Simulation summary

We ran a collision-limit estimate on CCSD(T)//PBE0-D3(BJ) on the gas-phase reaction Ga(thd) → Ga + thd (thd: 2,2,6,6-tetramethyl-3,5-heptanedionato) (remark: not checked against measurements) and found that its log10 k∞ (s⁻¹), upper bound, 200 °C is -29.0, its log10 k∞ (s⁻¹), upper bound, 300 °C is -20.8 and its log10 k∞ (s⁻¹), upper bound, 400 °C is -15.0.

We ran r²SCAN on r²SCAN+rVV10 geometries on a surface Ga atom (bonded to H and 3 O; 1.0 Å below the adsorbate-free surface's top heavy atom) beside reacted B2H6 (split into B2H5 (on O) and H (on Ga)) on amorphous InGaZnO4 with a surface OH density of 6.9 nm⁻² (coverage 0.86 per nm²) (remark: one small patch, and a learned potential made the glass; the surface is metastable, as it has a lower form; other products may be lower) and found that its Ga Bader charge (ground state) is 1.65 e and its Bader charge on Ga in the core-hole state, including the charge of the hole is 2.03 e.